formula	symmetry	method	result
Sr2BiV3O11	P-1	DFT-r2SCAN	wavenumber of the most intense infrared band 783 cm⁻¹; intensity of the strongest infrared line 3142 km/mol; sum of IR intensities 15833 km/mol; maximum polar LO phonon wavenumber 985 cm⁻¹
Sc2Te3	P21/m	HSE06 with spin–orbit coupling	S (undoped, τ ∝ 1/DOS, 300 K) 832 uV/K; S (undoped, τ ∝ 1/DOS, 600 K) 447 uV/K; S (undoped, τ ∝ 1/DOS, 900 K) 315 uV/K